With HSE06, we obtain for CrB-type YSi (Cmcm, no. 63) (+1.6% strain applied along the [100] axis) (remark: without LO-TO splitting) a highest zone-center phonon of 350 cm⁻¹.

Calculations on TiSeTe (P3m1) with rVV10 (remark: without LO-TO splitting) yield a highest zone-center phonon of 287 cm⁻¹.

With SevenNet-l3i5 (machine-learned potential), we obtain for cubic La$_{2}$AuGe (Fm$\bar{3}$m, no. 225) (remark: without LO-TO splitting) a highest zone-center phonon of 98 cm⁻¹.

With r2SCAN, we obtain for KY2BiO6 (R3) (at 8 GPa) (remark: without LO-TO splitting) a highest zone-center phonon of 671 cm⁻¹.

With PBEsol, we obtain for trigonal V$_{3}$WAl$_{2}$C$_{2}$ (P3m1, no. 156) (remark: without LO-TO splitting) a highest zone-center phonon of 710 cm⁻¹.

Calculations on monoclinic ordered AuAlS$_{1.5}$Se$_{0.5}$ (C2, no. 5) with PBEsol (remark: without LO-TO splitting) yield a highest zone-center phonon of 420 cm⁻¹.

With PET-OMAD-S (machine-learned potential), we obtain for orthorhombic Na$_{2}$Ag$_{2}$Al (Immm, no. 71) (remark: without LO-TO splitting) a highest zone-center phonon of 296 cm⁻¹.

With PBEsol, we obtain for hexagonal LaCu$_{2}$Ga$_{3}$ (P6/mmm, no. 191) ((10$\bar{1}$0)-plane biaxial strain: -1.6%) (remark: without LO-TO splitting) a highest zone-center phonon of 255 cm⁻¹.